Calculated properties

baddeleyite-type HfO₂, (Zr_Hf–N_O) defect complex, charge +2, spin 1/2, on the O site with 3 Hf at a mean 2.08 Å, about C1 symmetry, nucleus: Hf with 6 O at 2.05 to 2.23 Å and 1 N at 2.24 Å, 2.24 Å from the atom with the most spin by HSE06 hybrid DFT (remark: the isotropic part lacks core polarization) -> A_iso(¹⁷⁷Hf) -14.9 MHz, ¹⁷⁷Hf dipolar HFC A_dip (A∥ = A_iso + 2A_dip) -0.79 MHz